| Crystal | System | Functional | Remark | Result |
|---|---|---|---|---|
| V_O in a-Sn-Zn-O (Sn:Zn = 2:1) | - | HSE06 (relaxed in HSE06) | a learned potential made the glass; not checked against measurements | σ of the lowest one-hop vacancy barrier over sites, charge +2 0.42 eV |
| Au_1 on Rh(100) | - | PBEsol | the same calculation in r2SCAN+rVV10 missed its lab check on metal adatoms | adsorption energy relative to the free atom (negative = bound) -3.852 eV |
| Ru(0001), with a quarter layer of O in hcp hollows (2×2) | band of the C-C stretch of CH3 bonded to C (mixed with the skeletal bend at C bonded to three C and Pt; skeletal bend at Pt bonded to seven C and two Ru; one mode per cell) at the reacting site after the step Pt(MeCp)Me3 → Pt(MeCp)Me2* + Me*, 1.0 nm² cell | r²SCAN+rVV10 | the product may have lower forms | average length of the stretching bonds 1.487 Å; bond-parallel Cartesian force constant k_∥ between the two bonded atoms 22.4 eV/Å²; fraction of the band's vibrational character from the assigned motion 38 % |
| ferroelectric t-BaTiO3(001) (P4mm) between (001)-oriented platinum plates with no voltage across them | 17-cation-plane film, BaO-ended, fcc Pt epitaxially strained to the film, abrupt interfaces, one polar domain, outermost cation layer at the top interface 100 % Pb, negative bound charge at the top interface | RPBE on r²SCAN+rVV10 geometries | the same calculation in HSE06 missed its lab check | E_C − E_F at the interface that the polarisation points away from 0.72 eV; electron Schottky barrier height with polarization pointing toward the interface 0.98 eV; φ_Bp at the interface where P points from the electrode into the film 1.20 eV; hole barrier height for polarization directed toward the interface 0.94 eV |